MnCaTeSO8 (P3m1, no. 156) by r2SCAN => volume 14.5 A^3/atom